Calculated properties

We ran DFT (LDA) on the neutral V_W defect (site 1 of 4) in intermetallic Ta₂W₉Mo (space group I4/mmm, no. 139) (24-atom cell) and found that its near-Fermi-level density of states (DOS, window half-width ≈ 0.4 eV) is 0.553 states/eV per atom.
We ran hybrid DFT (HSE06) on the neutral V_Ge defect (site 1 of 2) in barium iridium germanide BaIr₄Ge₆ (space group I4̄2m, no. 121) (33-atom cell) and found that its near-Fermi-level density of states (DOS, window half-width ≈ 0.4 eV) is 0.197 states/eV per atom.
When Sb₂AsTeSe (space group C2/m, no. 12) is calculated with DFT (r2SCAN), the near-Fermi-level density of states (DOS, window half-width ≈ 0.4 eV) is 0.147 states/eV per atom.
When the Mn_Au defect in A15 Ta₃Au (1 in 8) is calculated with r2SCAN+rVV10, the near-Fermi-level density of states (DOS, window half-width ≈ 0.4 eV) is 0.974 states/eV per atom.